Calculations on InAlPAs (space group R3m) (+1% biaxial strain in the (0001) plane) with PBEsol+D3(BJ) yield an energy relative to the unstrained cell of 2.100 meV/atom and a mean in-plane stress, positive in tension of 1.450 GPa. With PET-OMat-S (machine-learned potential), we obtain for rhombohedral PdCoOS (space group R3m) (uniaxial strain ε = +2.4% along [0001]) an energy relative to the unstrained cell of 8.407 meV/atom and a uniaxial stress, positive in tension of 8.382 GPa. With MACE-MPA-0 (machine-learned potential), we obtain for tetragonal HfZrGe₂O₈ (space group I4̄) (uniaxial strain ε = -3% along [001]) an energy relative to the unstrained cell of 7.539 meV/atom and a uniaxial stress, positive in tension of -7.714 GPa. With r²SCAN, we obtain for CrSi2 (space group P6422) (-2.25% biaxial strain in the (0001) plane, other dimensions held) an energy relative to the unstrained cell of 20.92 meV/atom and a mean in-plane stress, positive in tension of -13.67 GPa. With MACE-MPA-0 (machine-learned potential), we obtain for trigonal Ta₃Nb₃V₂N₈ (space group P3m1) (uniaxial strain ε = -1% along [112̄0]) an energy relative to the unstrained cell of 1.471 meV/atom and a uniaxial stress, positive in tension of -4.519 GPa. Calculations on tetragonal KMgBi (space group P4/nmm) (applied [100]–[001] shear of +2.25%) with GGA-PBEsol yield an energy relative to the unstrained cell of 0.515 meV/atom and a shear stress of 0.222 GPa. With rigid-ion Morse (force field), we obtain for cubic NiO (+1.2% (001) biaxial strain) (remark: not the ground state) an energy relative to the unstrained cell of 2.990 meV/atom and a mean in-plane stress, positive in tension of 4.197 GPa. Calculations on trigonal SnSi₃Ge₄ (space group P3m1) (+1.2% (0001) biaxial strain) with MACE-MPA-0 (machine-learned potential) yield an energy relative to the unstrained cell of 2.842 meV/atom and a mean in-plane stress, positive in tension of 1.583 GPa. With DFT-LDA, we obtain for tetragonal Cd₂STe (space group P4̄m2) (+1.5% (110) biaxial strain, out-of-plane dimension fixed) an energy relative to the unstrained cell of 4.836 meV/atom and a mean in-plane stress, positive in tension of 1.804 GPa. Calculations on W2MoO9 (space group P-3m1) (+1.2% biaxial strain in the (0001) plane) with MACE-MPA-0 (machine-learned potential) yield an energy relative to the unstrained cell of 3.364 meV/atom and a mean in-plane stress, positive in tension of 3.118 GPa. With CHGNet 0.3.0 (machine-learned potential), we obtain for a two-dimensional structure of PbPS₃ (under an in-plane biaxial strain of +2%) an energy relative to the unstrained cell of 1.753 meV/atom and a mean in-plane stress, positive in tension of 0.338 N/m. Calculations on orthorhombic SnGe₃O₈ (space group Pmmm) (+1.5% (001) biaxial strain) with PET-MAD-S 1.6 (machine-learned potential) yield an energy relative to the unstrained cell of 8.905 meV/atom and a mean in-plane stress, positive in tension of 9.130 GPa. Calculations on Cs4HfZrI12 (space group R-3m) (-2% biaxial strain in the (10-10) plane) with GGA-PBEsol yield an energy relative to the unstrained cell of 2.594 meV/atom and a mean in-plane stress, positive in tension of -0.509 GPa. With rVV10, we obtain for rhombohedral GeBiSbTe₄ (space group R3m) (+2% (0001) biaxial strain) an energy relative to the unstrained cell of 4.856 meV/atom and a mean in-plane stress, positive in tension of 1.225 GPa. Calculations on beta-TaNO (uniaxial strain ε = -3.6% along [001]) with r²SCAN yield an energy relative to the unstrained cell of 18.72 meV/atom and a uniaxial stress, positive in tension of -14.72 GPa. With PBEsol+D3(BJ), we obtain for rhombohedral Zn₂SeTe (space group R3m) (+1.5% (0001) biaxial strain) an energy relative to the unstrained cell of 3.621 meV/atom and a mean in-plane stress, positive in tension of 1.758 GPa. With GGA-PBE, we obtain for In3Al2As2Sb3 (space group Imm2) (+1.5% shear strain between [010] and [100]) an energy relative to the unstrained cell of 0.371 meV/atom and a shear stress of 0.257 GPa. With GGA-PBE, we obtain for stishovite (SiO₂) (applied [001]–[110] shear of +6.75%) an energy relative to the unstrained cell of 26.33 meV/atom and a shear stress of 15.52 GPa. Calculations on cubic CsHgCl₃ (space group Pm3̄m) (uniaxial strain ε = -1.5% along [110]) with PBEsol+D3 yield an energy relative to the unstrained cell of 0.808 meV/atom and a uniaxial stress, positive in tension of -0.593 GPa. Calculations on Mo5Ag (space group P2/m) (+1% uniaxial strain along [001]) with MACE-MPA-0 (machine-learned potential) yield an energy relative to the unstrained cell of 0.927 meV/atom and a uniaxial stress, positive in tension of 1.863 GPa. With SevenNet-0 (machine-learned potential), we obtain for trigonal Cd₂ZnS₂Se (space group P3m1) (+2.25% (0001) biaxial strain) an energy relative to the unstrained cell of 6.267 meV/atom and a mean in-plane stress, positive in tension of 1.721 GPa. Calculations on orthorhombic Li₂PdP₂O₇ (space group Imma) (+2.25% [100] uniaxial strain, lateral dimensions fixed) with GGA-PBE yield an energy relative to the unstrained cell of 0.373 meV/atom and a uniaxial stress, positive in tension of 0.832 GPa. Calculations on trigonal Cd₂SSe (space group P3m1) (+1.6% (101̄0) biaxial strain) with PET-OMat-S (machine-learned potential) yield an energy relative to the unstrained cell of 3.149 meV/atom and a mean in-plane stress, positive in tension of 1.123 GPa. Calculations on tetragonal Na₄H₃F (space group P4/mmm) (applied [110]–[001] shear of +0.75%) with BLYP+D3(BJ) yield an energy relative to the unstrained cell of 0.058 meV/atom and a shear stress of 0.204 GPa. With MACE-MPA-0 (machine-learned potential), we obtain for rhombohedral YAlO₃ (space group R3̄c) (-0.5% (0001) biaxial strain) an energy relative to the unstrained cell of 0.772 meV/atom and a mean in-plane stress, positive in tension of -2.386 GPa. With DFT-LDA, we obtain for PdCoO₂ delafossite (+2% (0001) biaxial strain, out-of-plane dimension fixed) an energy relative to the unstrained cell of 11.49 meV/atom and a mean in-plane stress, positive in tension of 9.413 GPa. Calculations on tetragonal BaCaTi₂O₆ (space group P4/mmm) (+0.75% (001) biaxial strain) with GGA-PBEsol yield an energy relative to the unstrained cell of 1.404 meV/atom and a mean in-plane stress, positive in tension of 2.762 GPa. With r²SCAN, we obtain for MgCdZn2S4 (space group P3m1) (+1% biaxial strain in the (0001) plane) an energy relative to the unstrained cell of 1.605 meV/atom and a mean in-plane stress, positive in tension of 1.165 GPa. Calculations on rhombohedral PbSnSTe (space group R3m) (+2.4% (0001) biaxial strain, out-of-plane dimension fixed) with GGA-PBE yield an energy relative to the unstrained cell of 9.875 meV/atom and a mean in-plane stress, positive in tension of 2.055 GPa. With rigid-ion Morse (force field), we obtain for orthorhombic GeSi₂O₆ (space group C222) (+1.2% (100) biaxial strain) an energy relative to the unstrained cell of 2.576 meV/atom and a mean in-plane stress, positive in tension of 2.316 GPa. Calculations on oldhamite (CaS) (+1.2% (111) biaxial strain) with PET-OMat-S (machine-learned potential) yield an energy relative to the unstrained cell of 2.231 meV/atom and a mean in-plane stress, positive in tension of 1.254 GPa. With EAM (force field), we obtain for orthorhombic Fe₃CoPt₄Ni₄ (space group Pmm2) (uniaxial strain ε = -1% along [100]) an energy relative to the unstrained cell of 0.298 meV/atom and a uniaxial stress, positive in tension of -0.776 GPa.